First-principles data

the reaction Al(N(CH3)2)F* → Al(N(CH3)2)* + F* on Al-terminated D023-ZrAl3(110) | optB88-vdW//rev-vdW-DF2 (remark: this method puts whole depositions too far uphill) | reaction energy relative to isolated adsorbed species, without coadsorbate interactions: 0.50 eV
Zn3MgSe4 (P-43m), Fe in an interstitial position, ordered phase of the alloy | r2SCAN with HSE06 band edges (remark: a lower state may be missing) | zero-phonon line (ZPL) for electron capture at q = +2: 1.57 eV | relaxation energy E_rel (electron capture, initial charge +2): 0.42 eV | emission FWHM at 300 K for electron capture in charge state +2: 0.35 eV
H–Si(110) (one Si–H bond per top-layer atom), Cl atom (bonded to Si of the surface) of reacted ClF3 (split into Cl (on Si) and 3 × F (on Si)), at a coverage of 0.80/nm² | HSE06 ΔSCF on r2SCAN+rVV10 geometries (remark: not checked against measurements; other products may be lower) | Cl 2p3/2 XPS peak shift in binding energy, referenced to Cl with 3 bonded F neighbours in ClF3 vapour: -9.45 eV
a-SiBCN (8 at.% H, Si28B24N54C8H10 supercell), reaction Si-C + CH3OH → Si-OCH3 + H-C of one molecule with one Si-C bond, single typical site: bond length 1.9 Å, Si under attack with 3 N and 1 C neighbors, departing C with 2 B and 2 Si neighbors and angles to the bond of 99°, 107° and 119° | r2SCAN+rVV10 (remark: the glass is a bond-switching model; this glass's gap and easiest reactions may be those of defects) | computed band gap at Γ of the host cell before the molecule is added: 2.67 eV | computed band gap Eg of the simulation cell (Γ point, pre-reactive complex): 2.62 eV | computed cell bandgap at the Γ point after the reaction: 2.58 eV
bare Ge(001)-2×1 surface, neutral N atom on Ge's site, 1.28 nm² simulation cell | RPBE//r2SCAN+rVV10 (remark: r2SCAN+rVV10 missed its lab check; includes a rearrangement of the surface) | segregation energy to the 3rd atomic layer from the 9th, between the dimer rows (negative = energetically favored): 0.11 eV
low quartz (SiO2), N–F defect pair (N_{O}–F_{i}), M_tot = 1 μ_B at q = +1, M_tot = 0 μ_B at q = 0 | r²SCAN (remark: from an extrapolated curve; such values missed their lab check) | E(q = +1, Req of q = 0) − E(q = +1, Req of q = +1): 1.16 eV | S (q = +1, from the q = 0 geometry): 21
(0001)-oriented wurtzite Al0.67Sc0.33N between shorted (111)-oriented platinum electrodes, 8 cation planes thick, ordered alloy with zigzag chains of the rarer cation, fcc Pt strained to fit the film, abrupt single-domain model, with Ta in place of the metal of the electrode's first plane at its top interface, polarized toward the top interface, at the interface that the polarization points away from | r2SCAN+rVV10 (remark: not checked against measurements; an electrode reconstructed) | area-normalised count of contacts from film aluminum to electrode platinum: 21.7 per nm² | length of the shortest contact between aluminum in the film and platinum in the electrode: 3.01 Å | average Al(film)–Pt(electrode) contact distance: 3.04 Å
Zr (P63/mmc), Ga migration by the vacancy mechanism, on Zr's site, paired with a vacancy of Zr | optB86b-vdW on r2SCAN geometries (remark: the same calculation in r2SCAN missed its lab check on differences between solutes) | Ea for diffusion, equilibrium cv: 3.02 eV | activation energy of diffusion at a fixed vacancy concentration: 0.85 eV
interstitial F at the (111) twin boundary in MnP-type NiSi, one solute atom per 1.14 nm² | r²SCAN (remark: not checked against measurements; the cut leaves faces that lie above the crystal's plain ones) | free-surface minus interface segregation energy per solute atom (Rice-Wang, negative = embrittling), with the solute at its as-cleaved surface site: -2.22 eV | change in work of separation per unit area (solute left in its as-cleaved position): -0.31 J m⁻² | bulk-to-free-surface segregation energy of an interstitial solute in NiSi, solute left as cleaved (negative ⇒ segregation favoured): -3.87 eV
N_O point defect close to the interface of amorphous SiO2 on amorphous InGaZnO4, d = 1.3 Å from interface 1 into a-InGaZnO4, first shell 1 Ga / 2 In | HISS (remark: one site in one model; includes a wider rearrangement of the stack; a lower state of another sort isn't counted; not converged with the cell's size; an unsure charge correction; the same calculation in HSE06 missed its lab check) | spacing of the (q/q−1) and (q+1/q) charge transition levels, U_eff = ε(q/q−1) − ε(q+1/q), at q = +4: 0.93 eV
nitrogen dangling bond with three Ga neighbours plus an added F atom, near the interface of Si3N4 grown on the polar faces of GaN, Si3N4/GaN interface 2, nitrogen-polar (000-1) orientation of the GaN, 1.1 Å into the GaN | r²SCAN (remark: one site in one model; the site was built around H, so may be tight; a lower structure may be missing; the passivant doesn't stay bonded at the defect; the defect moves or rebonds away from this site; not checked against measurements) | F trapping energy relative to the F interstitial 4.9 Å into GaN (positive = bound), EF at the gap center of GaN: 1.60 eV | ΔEb (positive if bound) with respect to F_i 4.9 Å deep in the GaN, EF = E_CBM(GaN): 1.32 eV
a shorted capacitor of wurtzite Al0.67Sc0.33N (0001) between Mo(110) electrodes, 8 cation planes thick, ordered alloy with zigzag chains of the rarer cation, bcc Mo strained to fit the film, abrupt single-domain model, with Ru in place of the metal of the electrode's first plane at its top interface, polarized away from the top interface | RPBE on r2SCAN+rVV10 geometries (remark: not checked against measurements; an electrode reconstructed) | n-type barrier-height shift at the top interface compared with the unmodified one: 0.48 eV
diamond-cubic Ge, Ga–F defect pair (Ga_{Ge}–F_{i}), at the measured lattice, charge 0, atom: Ge with 1 F at 1.86 Å and 3 Ge at 2.42 to 2.43 Å, 1.9 Å from the defect | PBEsol ΔSCF on r2SCAN geometries (remark: such values missed their lab check; one k-point can split like atoms by about 0.3 eV) | ΔBE(Ge 2p) vs. defect-free bulk: 0.60 eV
Rh(PF3)_ads → Rh_ads + PF3_ads on rhodium (100) | harmonic transition-state theory on optB88-vdW//rev-vdW-DF2 (remark: the same calculation in rev-vdW-DF2 missed its lab check on barriers; the saddle is mainly another motion than the bond's breaking) | common logarithm of the rate constant of the back reaction in s⁻¹ per site, at 300 °C and unit coverages: 10.6
W (Im-3m), randomly placed Ru atoms on W sites, 6.0 per 100 lattice sites | GGA-PBEsol | typical nearest-neighbour Ru–Ru separation: 3.14 Å | typical nearest-neighbor distance from Ru to W: 2.68 Å | typical nearest-neighbour W–W separation: 2.70 Å
SiC (4H polytype, (0001) surface, each top Si singly H-terminated), etch step (*C)3Si• + CH2F2(g) → (*C)3SiF + CH2F(g) (the dangling bond taking F from CH2F2), lateral cell size: 0.98 nm² | transition-state theory on HSE06-D3(BJ)//r2SCAN+rVV10 with a ωB97M-V cluster correction (remark: r2SCAN+rVV10 missed its lab check on barriers; on the hexagonally stacked one of this polytype's two terraces; semilocal DFT tends to lower or remove radicals' barriers) | log₁₀ of the barrier-crossing rate (s⁻¹ per free site) from the gas phase at 25 °C and 1 Torr: -11.7 | log₁₀ of the barrier-crossing rate (s⁻¹ per free site) from the gas phase at 250 °C and 1 Torr: -5.4 | log₁₀ of the barrier-crossing rate (s⁻¹ per free site) from the gas phase at 600 °C and 1 Torr: -1.7 | log₁₀ of the surface reaction rate constant k (s⁻¹) from the adsorbed state at 25 °C: -3.4